Crystal  Space group  System  Theory  Result
InBiTe(010)  #62  6.7 Å slab  r2SCAN meta-GGA  calculated band gap 0.61 eV
titanium orthosilicate(100)  #113  10.9 Å slab  HSE06 hybrid DFT  mean nearest-neighbour (NN) spacing 1.766 angstrom; extent of the slab's atomic coordinates along the surface normal 10.57 angstrom; shortest interatomic distance d_min 1.698 angstrom